Relaxed structures from a DFT study of the aqueous cleavage of the Si-N bond of SiF3-N(CH3)SiH3 (a cluster model of SiCN) by F⁻; 3 further explicit waters

They can include metastable forms and fragments. Learned potentials proposed many of the starting structures.

The reactants' complex (1 C, 4 F, 12 H, 1 N, 3 O and 2 Si atoms, charge -1, singlet), relaxed in B3LYP-D4 in a continuum of water:
23
pbc="F F F"
C 0.718 0.172 -1.766
N -0.113 1.076 -0.922
Si -1.847 0.844 -1.052
Si 0.679 2.153 0.073
F -0.296 3.185 0.786
F 1.608 1.516 1.207
F 1.726 3.051 -0.74
F -0.1 -1.769 1.569
O -1.16 0.531 2.133
O 2.433 -1.441 1.143
O -0.965 -3.216 -0.393
H 0.457 0.292 -2.829
H 1.789 0.398 -1.657
H 0.568 -0.879 -1.477
H -2.255 -0.474 -0.517
H -2.537 1.938 -0.342
H -2.187 0.878 -2.497
H -0.658 0.864 2.889
H -0.747 -0.354 1.926
H 2.552 -0.481 1.112
H 1.455 -1.56 1.308
H -0.493 -4.058 -0.321
H -0.626 -2.666 0.369

The products' complex (1 C, 4 F, 12 H, 1 N, 3 O and 2 Si atoms, charge -1, singlet), relaxed in B3LYP-D4 in a continuum of water:
23
pbc="F F F"
C -1.119 -2.36 0.84
N -0.457 -1.935 -0.404
Si 1.262 -2.175 -0.58
Si -0.603 1.759 -1.569
F -0.769 3.143 -0.58
F -1.888 2.284 -2.443
F 0.878 2.3 -2.021
F -0.437 0.453 -2.638
O 0.925 3.675 1.582
O -0.789 0.78 -0.254
O 0.586 0.934 2.118
H -2.146 -1.964 0.876
H -1.165 -3.458 0.951
H -0.575 -1.952 1.706
H 1.685 -3.589 -0.378
H 1.945 -1.345 0.443
H 1.643 -1.742 -1.944
H 0.927 2.744 1.897
H 1.362 0.374 1.964
H -0.692 -0.208 -0.414
H 0.348 3.627 0.796
H 0.075 0.879 1.274
H -0.994 -2.224 -1.224

An intermediate (1 C, 4 F, 12 H, 1 N, 3 O and 2 Si atoms, charge -1, singlet), relaxed in B3LYP-D4 in a continuum of water:
23
pbc="F F F"
C 0.648 0.605 -1.331
N 1.005 -0.578 -0.515
Si 1.442 -2.046 -1.371
Si 1.428 -0.441 1.163
F 0.332 -0.626 2.371
F 1.74 -2.119 1.222
F 1.145 1.244 1.218
F 2.964 -0.163 1.671
O -1.227 2.521 1.638
O -1.954 -1.309 -0.177
O -3.097 1.211 0.116
H 1.498 1.294 -1.46
H -0.178 1.166 -0.874
H 0.319 0.288 -2.33
H 0.627 -3.221 -0.98
H 1.165 -1.778 -2.807
H 2.88 -2.401 -1.263
H -1.429 2.454 2.584
H -0.375 2.047 1.527
H -0.998 -1.125 -0.237
H -2.365 -0.418 -0.095
H -3.132 1.685 -0.729
H -2.437 1.71 0.659

An intermediate (1 C, 4 F, 12 H, 1 N, 3 O and 2 Si atoms, charge -1, singlet), relaxed in B3LYP-D4 in a continuum of water:
23
pbc="F F F"
C -1.707 -0.261 -0.439
N -0.8 -0.297 0.712
Si -1.241 0.543 2.142
Si 0.609 -1.401 0.718
F 2.102 -2.229 0.746
F -0.244 -2.858 0.822
F 0.734 -1.228 2.413
F 0.663 -1.499 -1
O 1.802 0.188 0.581
O 0.985 2.157 -0.993
O 1.019 0.294 -2.985
H -2.62 0.309 -0.205
H -2.031 -1.272 -0.743
H -1.25 0.214 -1.323
H -2.341 1.487 1.784
H -0.153 1.37 2.729
H -1.782 -0.291 3.259
H 0.923 1.606 -1.813
H 2.691 -0.028 0.258
H 0.07 2.399 -0.782
H 0.255 0.259 -3.58
H 0.856 -0.41 -2.318
H 1.461 0.948 0.019

An intermediate (1 C, 4 F, 12 H, 1 N, 3 O and 2 Si atoms, charge -1, singlet), relaxed in B3LYP-D4 in a continuum of water:
23
pbc="F F F"
C -0.632 -1.689 -0.585
N -0.672 -0.304 -0.035
Si -2.363 0.325 0.026
Si 0.389 0.009 1.663
F 1.193 0.359 3.109
F 0.194 -1.622 2.084
F -1.117 0.364 2.396
F 0.49 1.639 1.146
O 1.851 -0.332 0.778
O 2.272 0.289 -1.802
O 0.791 2.642 -1.44
H -1.215 -2.361 0.056
H 0.406 -2.042 -0.615
H -1.047 -1.712 -1.604
H -3.172 -0.555 0.888
H -2.872 0.221 -1.366
H -2.379 1.74 0.433
H 2.133 0.019 -0.853
H 2.183 -1.222 0.953
H 1.32 1.856 -1.704
H 1.796 -0.377 -2.321
H 0.624 2.47 -0.495
H -0.171 0.283 -0.712

The reactants' complex (1 C, 4 F, 12 H, 1 N, 3 O and 2 Si atoms, charge -1, singlet), relaxed in B3LYP-D4 in a continuum of water:
23
pbc="F F F"
C 0.783 0.097 -1.733
N -0.087 0.99 -0.917
Si -1.81 0.715 -1.086
Si 0.656 2.104 0.076
F -0.36 3.123 0.751
F 1.579 1.513 1.239
F 1.695 3.015 -0.733
F 0.01 -1.793 1.662
O -1.174 0.472 2.108
O 2.528 -1.404 1.196
O -0.796 -3.308 -0.274
H 0.558 0.214 -2.804
H 1.847 0.335 -1.585
H 0.634 -0.956 -1.448
H -2.191 -0.617 -0.562
H -2.548 1.787 -0.388
H -2.123 0.74 -2.537
H -0.742 0.841 2.891
H -0.712 -0.399 1.95
H 2.617 -0.441 1.141
H 1.556 -1.548 1.376
H -1.416 -2.774 -0.791
H -0.503 -2.705 0.467

A reactant or product on its own (1 C, 3 F, 6 H, 1 N and 2 Si atoms, singlet), relaxed in B3LYP-D4 in a continuum of water:
13
pbc="F F F"
C -1.353 0.656 0.181
N -0.019 0.011 0.01
Si -0.064 -1.635 -0.594
Si 1.324 0.924 0.39
F 2.676 0.118 0.168
F 1.345 1.439 1.9
F 1.455 2.268 -0.46
H -1.98 0.064 0.866
H -1.257 1.666 0.606
H -1.867 0.746 -0.789
H -0.738 -1.652 -1.915
H -0.845 -2.475 0.345
H 1.324 -2.13 -0.708
